Calculated properties

two-atom system of uncharged Mg and Cr in free space, lowest-energy state found, with respect to the isolated atoms by scalar-relativistic ωB97M-V (remark: not checked against measurements) -> interatomic potential at 0.45 Å 831.1 eV, interatomic potential at 0.5 Å 607.7 eV, interatomic potential at 0.6 Å 352.3 eV, interatomic potential at 0.7 Å 223.6 eV, interatomic potential at 0.8 Å 148.8 eV, interatomic potential at 0.9 Å 98.73 eV
two-atom system of uncharged As and Hf in free space, lowest-energy state found, with respect to the isolated atoms by scalar-relativistic ωB97M-V (remark: not checked against measurements; lacks spin-orbit coupling, which matters here) -> interatomic potential at 1.6 Å 11.49 eV, interatomic potential at 1.8 Å 2.357 eV, interatomic potential at 2 Å -1.596 eV, interatomic potential at 2.2 Å -2.850 eV
two-atom system of uncharged H and Co in free space, lowest-energy state found, with respect to the isolated atoms by scalar-relativistic r2SCAN (remark: not checked against measurements) -> interatomic potential at 0.05 Å 5398.6 eV, interatomic potential at 0.07 Å 3412.7 eV, interatomic potential at 0.1 Å 2018.2 eV, interatomic potential at 0.125 Å 1423.0 eV, interatomic potential at 0.15 Å 1054.1 eV, interatomic potential at 0.2 Å 628.2 eV
two-atom system of uncharged Na and Xe in free space, lowest-energy state found, with respect to the isolated atoms by scalar-relativistic r2SCAN (remark: not checked against measurements) -> interatomic potential at 2 Å 4.168 eV, interatomic potential at 2.2 Å 2.184 eV, interatomic potential at 2.4 Å 1.156 eV, interatomic potential at 2.6 Å 0.627 eV, interatomic potential at 2.8 Å 0.352 eV, interatomic potential at 3 Å 0.205 eV
two-atom system of uncharged H and Sc in free space, lowest-energy state found, with respect to the isolated atoms by scalar-relativistic ωB97M-V (remark: not checked against measurements) -> interatomic potential at 0.25 Å 362.5 eV, interatomic potential at 0.3 Å 252.2 eV, interatomic potential at 0.35 Å 178.9 eV, interatomic potential at 0.4 Å 128.7 eV, interatomic potential at 0.45 Å 93.83 eV, interatomic potential at 0.5 Å 69.30 eV
two-atom system of uncharged Si and Ge in free space, lowest-energy state found, with respect to the isolated atoms by scalar-relativistic r2SCAN (remark: not checked against measurements) -> interatomic potential at 0.5 Å 888.6 eV, interatomic potential at 0.6 Å 509.7 eV, interatomic potential at 0.7 Å 289.4 eV, interatomic potential at 0.8 Å 169.9 eV, interatomic potential at 0.9 Å 104.5 eV, interatomic potential at 1 Å 66.74 eV
two-atom system of uncharged Mg and K in free space, lowest-energy state found, with respect to the isolated atoms by scalar-relativistic MP2 (remark: not checked against measurements) -> interatomic potential at 0.9 Å 101.9 eV, interatomic potential at 1 Å 73.26 eV, interatomic potential at 1.1 Å 51.89 eV, interatomic potential at 1.2 Å 36.40 eV, interatomic potential at 1.3 Å 25.63 eV, interatomic potential at 1.4 Å 18.31 eV
two-atom system of uncharged Be and La in free space, lowest-energy state found, with respect to the isolated atoms by scalar-relativistic LDA (remark: not checked against measurements) -> interatomic potential at 1.5 Å 5.511 eV, interatomic potential at 1.6 Å 3.552 eV, interatomic potential at 1.8 Å 1.259 eV, interatomic potential at 2 Å -0.238 eV, interatomic potential at 2.2 Å -1.046 eV, interatomic potential at 2.4 Å -1.365 eV